First-principles data

| Formula | Space group | Case | measured | Method | Result |
|---|---|---|---|---|---|
| InGaAlAs3 | Cc | in the InGaAlP3 lattice | - | PBEsol | calculated direct gap Eg,dir 1.288 eV |
| In2GaAl2As5 | Imm2 | - | - | GW (G₀W₀@PBEsol) | calculated direct gap Eg,dir 1.270 eV |
| Cd2HfSnO6 | R3 | -1.5% biaxial strain in the (0001) plane | - | LC-ωPBE | calculated direct gap Eg,dir 9.210 eV |
| fluorite-type SrCl2 | Fm-3m | -2.4% biaxial strain in the (111) plane | unstrained SrCl2 (Fm-3m): band gap 7.5 eV | GLLB-SC | calculated direct gap Eg,dir 9.554 eV |
| Ca2SnSiAs4 | I-4 | - | - | BEEF-vdW | calculated direct gap Eg,dir 1.038 eV |
| Al7P2AsSb4 | R3m | - | - | HSE06 | calculated direct gap Eg,dir 1.050 eV |
| In6P3As2Sb | P-4m2 | - | - | HISS | calculated direct gap Eg,dir 0.878 eV |
| Cd2Mg3S3Se2 | R3m | - | - | HSE06 | calculated direct gap Eg,dir 2.468 eV |
| Na2AsF5 | I4mm | - | - | HSE06 | calculated direct gap Eg,dir 6.807 eV |
| Al7As4Sb3 | R3m | - | - | HISS | calculated direct gap Eg,dir 1.651 eV; harmonic mean of the directional hole effective masses 0.302 m0 |
| TiAs2S6 | R3 | - | - | HSE06+D3 | calculated direct gap Eg,dir 2.329 eV |
| GaAl2NP2 | Imm2 | pressure: 1.5 GPa | - | HSE06 | calculated direct gap Eg,dir 1.419 eV |
| NaGaAs | C2/m | +2.25% shear strain between [001] and [010] | - | HSE06 | calculated direct gap Eg,dir 0.957 eV; total energy per atom referenced to zero strain 0.510 meV atom⁻¹; τ_shear 0.309 GPa |
| Ga4AlN5 | I-4 | - | Al0.2Ga0.8N (alloy, P63mc): optical gap 3.88 eV (film, n-type, on sapphire, from transmission cut-off near 320 nm, nominal composition, optical transmission) | M06-2X | calculated direct gap Eg,dir 6.954 eV |
| AlSiCN | P3m1 | -3% biaxial strain in the (11-20) plane | - | mBJ | calculated direct gap Eg,dir 5.455 eV |
| KLiHgSe2 | I-4m2 | - | - | GW (G₀W₀@r2SCAN) | calculated direct gap Eg,dir 1.648 eV |